Computed values

According to PBEsol, BaCo2Sn2 (space group I4/mmm) (on the lattice of BaIr2Sn2) has a computed bandgap of 0.00 eV. At the PET-OMAD-S (machine-learned potential) level, L12 NbZn3 (space group Pm-3m) shows a bulk elastic modulus of 134 GPa. According to optB88-vdW, Br4 In1 K1 Tl2 (space group P2/m, No. 10) has a computed bandgap of 1.96 eV. According to r2SCAN, Cs1 F6 Hg1 Li1 (space group P3m1, No. 156) has a computed bandgap of 0.00 eV. At the HISS level, Ag2 S3 Si1 (space group Cc, No. 9) (-3% uniaxial strain along [010]) shows a computed bandgap of 3.11 eV. At the HSE06 level, Ge1 La1 N1 Ru2 Si1 (space group I4mm, No. 107) shows a N(E) within ~0.4 eV of EF of 0.219 states/eV per atom and a highest zone-center phonon frequency of the computed cell of 912.4 1/cm. At the PBEsol level, LaSc5O9 (space group Cm) shows a static k value of 24.5. At the r²SCAN+SOC level, Cr1 Ga1 Mn2 (space group Fm-3m, No. 225) (+2.4% biaxial strain in the (001) plane) shows a computed bandgap of 0.00 eV.